DFT results

Lu₂HfSnS₆ (No. 26) by HSE06 hybrid DFT → calculated E_gap 1.03 eV
Hg₃BeS₄ (No. 121) by G0W0 with spin-orbit coupling → calculated E_gap 1.44 eV